Crystal, Space group, Method, Computed VBM–CBM gap [eV]
CsCu₃TiS₄, P2, HSE06, 2.2
K₂NaPdF₆, I4/mmm, r2SCAN, 0.9